Within r2SCAN, a pair made of the hydrogen interstitial and a silicon-site vacancy in 4H-SiC (on the hexagonal site of Si, net spin 2 μB at charge -1 and 1 μB at charge -2, in a metastable form at charge -2) (remark: the spin is unsure; such values missed their lab check) is found to have a luminescence band width at 0 K for capture of a hole by the defect with charge -2 of 0.36 eV.
Within DD-r2SCAN, an oxygen divacancy in monoclinic HfO2 (P2_1/c) (on the O site with 4 Hf neighbours at a mean 2.20 Å and the O site with 3 Hf neighbours at a mean 2.08 Å, net spin 0 μB at charge +2 and 1 μB at charge +1, in a metastable form at charge +2) (remark: the pair isn't bound at some charges; such values missed their lab check) is found to have a photoluminescence linewidth at 0 K for recombination of a conduction-band electron with the defect in charge state +2 of 0.45 eV.
Within r2SCAN, nitrogen at the oxygen position in bixbyite Y2O3 (net spin 1 μB at charge 0 and 0 μB at charge -1) (remark: the host also self-traps holes; such values missed their lab check) is found to have a luminescence band width at 0 K for capture of a hole by the defect with charge -1 of 0.49 eV.
Within HISS, substitutional chlorine in diamond (C) (net spin 1 μB at charge +2 and 2 μB at charge +1) (remark: the spin is unsure; such values missed their lab check) is found to have a luminescence band width at 0 K for capture of a hole by the defect with charge +1 of 0.37 eV.